Calculated properties

| Compound | Method | Remark | Result |
|---|---|---|---|
| single Cu adatom on the Co(0001) surface whose outermost layer is one-quarter Mn | RPBE | not checked against measurements; the added element's arrangement is assumed | activation energy for adatom hopping along the easiest direction 0.336 eV |
| single Cu atom adsorbed on Ir(111) at a biaxial strain of −1.5% | r2SCAN+rVV10 | not checked against measurements | activation energy for adatom hopping along the easiest direction 0.158 eV |
| single W adatom on the Ta(110) surface whose outermost layer is one-quarter Co | DFT-PBEsol | not checked against measurements; the adatom is metastable, as it's lower once it enters or rearranges the surface; it may sink or react before it hops; the added element's arrangement is assumed | activation energy for adatom hopping along the easiest direction 2.209 eV; E_exch, barrier for swapping with a top-layer atom 0.093 eV |
| Mo monomer on Ag(110) | RPBE | the same calculation in r2SCAN+rVV10 missed its lab check on barriers; the adatom is metastable, as it's lower once it enters or rearranges the surface | activation energy for adatom hopping along the easiest direction 0.137 eV; adatom migration barrier for hopping in the second most favourable direction 0.960 eV; E_exch, barrier for swapping with a top-layer atom 0.137 eV |
| single Cu adatom on θ-TaN(0001), with a full layer of NH in the places of the next N | rev-vdW-DF2 | the same calculation in r2SCAN+rVV10 missed its lab check on barriers; an idealized termination | activation energy for adatom hopping along the easiest direction 0.336 eV |
| a single Mo adatom on Ru(0001) with Au in a quarter of its top layer | DFT-PBEsol | not checked against measurements; the added element's arrangement is assumed | activation energy for adatom hopping along the easiest direction 1.829 eV; E_exch, barrier for swapping with a top-layer atom 2.287 eV |
| lone W ad-atom directly on GaN(10-10), with no layer in between | r2SCAN+rVV10 | this method missed its lab check on barriers; a lower site may have been missed; the adatom is metastable, as it's lower once it enters or rearranges the surface; it may sink or react before it hops; assumes that the spin changes freely along the path; functionals disagree on its spin | activation energy for adatom hopping along the easiest direction 1.123 eV; adatom migration barrier for hopping in the second most favourable direction 2.909 eV |
| individual copper atom on a bare (0001)-oriented alpha-Al2O3 substrate | r2SCAN+rVV10 | this method missed its lab check on barriers | activation energy for adatom hopping along the easiest direction 0.245 eV |
| single Cu adatom on Co_1ML/Cu(100) (pseudomorphic) | DFT-PBEsol | not checked against measurements; the added element's arrangement is assumed | activation energy for adatom hopping along the easiest direction 0.608 eV; E_exch, barrier for swapping with a top-layer atom 0.359 eV |
| single Zn adatom on bare α-quartz SiO2(0001), closed by siloxane bridges | DFT-PBEsol | the same calculation in r2SCAN+rVV10 missed its lab check on barriers | activation energy for adatom hopping along the easiest direction 0.003 eV; adatom migration barrier for hopping in the second most favourable direction 0.005 eV |
| single H adatom on bare rutile TiO2(110) | r2SCAN+rVV10 | this method missed its lab check on barriers; may depend on the cell and k-mesh; depends on the slab's thickness | activation energy for adatom hopping along the easiest direction 1.180 eV; adatom migration barrier for hopping in the second most favourable direction 2.336 eV |
| a single Ni adatom on W(100) | RPBE | the same calculation in r2SCAN+rVV10 missed its lab check on barriers | activation energy for adatom hopping along the easiest direction 0.865 eV; E_exch, barrier for swapping with a top-layer atom 1.419 eV |
| one Cu adatom on Si(111):F (one F on each surface Si) | HSE06//r2SCAN+rVV10 | the same calculation in r2SCAN+rVV10 missed its lab check on barriers; the adatom is metastable, as it's lower once it enters or rearranges the surface; the program warned about an electronic state; may depend on the cell and k-mesh; an idealized termination | activation energy for adatom hopping along the easiest direction 0.040 eV |
| single Ru adatom on the Mo(110) surface whose outermost layer is one-quarter Ir | r2SCAN+rVV10 | not checked against measurements; the added element's arrangement is assumed | activation energy for adatom hopping along the easiest direction 0.882 eV |
| N monomer on Ti(0001) | RPBE | the same calculation in r2SCAN+rVV10 missed its lab check on barriers | activation energy for adatom hopping along the easiest direction 0.614 eV |
| lone P ad-atom directly on InP(110), with no layer in between | rev-vdW-DF2 | the same calculation in r2SCAN+rVV10 missed its lab check on barriers | activation energy for adatom hopping along the easiest direction 0.524 eV; adatom migration barrier for hopping in the second most favourable direction 0.867 eV |
| isolated Rh adatom on Rh(111) with 0.25 ML of Co substituted into the surface layer | RPBE | not checked against measurements; the added element's arrangement is assumed | activation energy for adatom hopping along the easiest direction 0.397 eV |
| Mg on graphene (one adsorbed atom) | rev-vdW-DF2 | the same calculation in r2SCAN+rVV10 missed its lab check on barriers | activation energy for adatom hopping along the easiest direction 0.002 eV |
| lone Ru ad-atom directly on TaC(100), with no layer in between | r2SCAN+rVV10 | this method missed its lab check on barriers | activation energy for adatom hopping along the easiest direction 0.160 eV |
| Mo monomer on Pd(100) | r2SCAN+rVV10 | this method missed its lab check on barriers; the adatom is metastable, as it's lower once it enters or rearranges the surface; functionals disagree on its spin; the slab's magnetism may be an artefact | activation energy for adatom hopping along the easiest direction 1.423 eV; E_exch, barrier for swapping with a top-layer atom 0.172 eV |
| a single Ru adatom on bare NiSi(010), in the setting Pnma, whose b is the shortest axis | r2SCAN+rVV10 | this method missed its lab check on barriers; probably depends on the cell's size; the thin slab distorts; the surface is metastable, as it has a lower form | activation energy for adatom hopping along the easiest direction 1.889 eV; adatom migration barrier for hopping in the second most favourable direction 3.311 eV |
| a single Cu adatom on Hf(0001) | r2SCAN+rVV10 | this method missed its lab check on barriers; the slab's magnetism may be an artefact | activation energy for adatom hopping along the easiest direction 0.110 eV |
| single Ir adatom on bare CoSi2(111), ending in a Si-Co-Si trilayer | r2SCAN+rVV10 | this method missed its lab check on barriers | activation energy for adatom hopping along the easiest direction 2.390 eV |
| single Ni adatom on Ni(111) at +1.5% biaxial strain | RPBE | not checked against measurements | activation energy for adatom hopping along the easiest direction 0.094 eV |